Calculated properties

Q: What does r²SCAN give for Ba6Au5As (Immm)?
A: The electronic density of states N(E_F) with SO coupling is 0.69 per eV per atom.

Q: What does r²SCAN give for Y2CoCuGe4 (Amm2)?
A: The Fermi-level density of states is 0.35 per eV per atom.

Task: estimate the r²SCAN+rVV10 shifted to the HSE06 gap result for PtC4O2N2H10Cl2 (P-1).
Answer: direct absorption edge (α = 1 μm⁻¹) 4.60 eV, calculated absorption onset energy minus bandgap 0.32 eV, direct absorption edge (α = 10 μm⁻¹) 5.11 eV, α at 589 nm (direct transitions only) 0.00 per μm and ideal solar cell efficiency for a 0.5 μm thick absorber with direct absorption only 0.0 %

Task: estimate the r²SCAN result for NiRh4Pt3 (I4/mmm).
Answer: reflectivity (450 nm) 73 %, reflectivity (550 nm) 77 %, reflectivity (633 nm) 78 % and reflectivity (650 nm) 78 %